DFT results

| compound | symmetry | system | functional | result |
|---|---|---|---|---|
| YTaC2 | R-3m, No. 166 | - | PBEsol with the coupling to phonons | Sommerfeld coefficient 2.13 mJ/(mol K²) |
| NiIrZn2 | Fm-3m | compare: structure | PBEsol | PBEsol equilibrium volume 12.55 Å3/atom; E_form at the PBEsol level -0.207 eV/atom |
| Na2CaHfO4 | Cm, No. 8 | - | r²SCAN | average volume per atom 12.7 Å3/atom |
| Rb2LiGdCl6 | Fm-3m, No. 225 | - | r2SCAN+rVV10 | average volume per atom 27.4 Å3/atom |
| Li3Tl2Pb | P-3m1, No. 164 | - | PBEsol, Reuss's bound at 300 K | bulk modulus in the Reuss approximation at 300 K calculated with the PBEsol functional 28.5 GPa |
| Tb2Mo2C3 | C2/m, No. 12 | - | PBEsol | average linear CTE at 300 K from full quasi-harmonic PBEsol calculations 5.7 10⁻⁶/K; fraction of the positive thermal expansion canceled by negative-Grüneisen modes at 300 K (PBEsol) 0.0 %; absolute value of the mean linear thermal expansion coefficient at 300 K (PBEsol) 5.6 10⁻⁶/K |
| LiCaCl3 | C2/c, No. 15 | - | r²SCAN | average volume per atom 25.1 Å3/atom |
| CsBiHgSe3 | Cmcm, No. 63 | gap: own, wavelength: 2000, thickness: 500 | r2SCAN+rVV10 with independent particles and r2SCAN+rVV10's gap | high-frequency dielectric constant ε∞ in the independent-particle approximation 9.44 |